Ba2YGaS5 [Cmc21]; r2SCAN and r2SCAN+rVV10; n (E ∥ a) 2.328; refractive index for polarisation parallel to the b-axis 2.230; refractive index nc (E ∥ c) 2.226
rhombohedral LiBaB9O15 [R3c]; DFT (r2SCAN); refractive index n⊥ for polarisation normal to c 1.544; refractive index nc (E ∥ c) 1.560
rhombohedral MgInGaO4 [R3m]; DFT (r2SCAN); refractive index n⊥ for polarisation normal to c 1.936; refractive index nc (E ∥ c) 1.880
trigonal LaMgCuP2 [P3m1]; DFT (r2SCAN); refractive index n⊥ for polarisation normal to c 3.457; refractive index nc (E ∥ c) 3.493
Ba5As2O2 [Ima2]; r2SCAN and r2SCAN+rVV10; n (E ∥ a) 2.531; refractive index for polarisation parallel to the b-axis 2.599; refractive index nc (E ∥ c) 2.552
tetragonal B2CS [I-42d]; DFT (r2SCAN); refractive index n⊥ for polarisation normal to c 2.765; refractive index nc (E ∥ c) 2.647
PtO2 [P63mc]; r2SCAN and r2SCAN+rVV10; refractive index n⊥ for polarisation normal to c 3.100; refractive index nc (E ∥ c) 1.892
tetragonal La2Cu2O2TeSe [P4mm]; DFT (r2SCAN); refractive index n⊥ for polarisation normal to c 2.822; refractive index nc (E ∥ c) 2.613
tetragonal Y2Ge2O7; DFT (r2SCAN); refractive index n⊥ for polarisation normal to c 1.873; refractive index nc (E ∥ c) 1.859; vs experiment: refractive index = 1.84
tetragonal CuZn2AlSe4 [I-42m]; DFT (r2SCAN); refractive index n⊥ for polarisation normal to c 2.595; refractive index nc (E ∥ c) 2.590
orthorhombic Ba2BiInS5 [Cmc2_1]; DFT (r2SCAN); n (E ∥ a) 2.642; refractive index for polarisation parallel to the b-axis 2.448; refractive index nc (E ∥ c) 2.405
tetragonal spinel LiZnNbO4 [P4_322]; DFT (r2SCAN); refractive index n⊥ for polarisation normal to c 2.038; refractive index nc (E ∥ c) 2.083
rhabdophane-type LaPO4; DFT (r2SCAN); refractive index n⊥ for polarisation normal to c 1.639; refractive index nc (E ∥ c) 1.728; vs experiment: LaPO4 (monazite, P21/c): refractive index = 1.84 (at 589 nm, greatest principal value), refractive index = 1.787 (at 589 nm, middle principal value)
hexagonal La3CuGeS7 [P6_3]; DFT (r2SCAN); refractive index n⊥ for polarisation normal to c 2.606; refractive index nc (E ∥ c) 2.557
tetragonal C4H6FN3Zn [I-42d]; DFT (r2SCAN); refractive index n⊥ for polarisation normal to c 1.605; refractive index nc (E ∥ c) 1.617
tetragonal AgInSiSe4 [I-4]; r2SCAN and r2SCAN+rVV10; refractive index n⊥ for polarisation normal to c 2.670; refractive index nc (E ∥ c) 2.651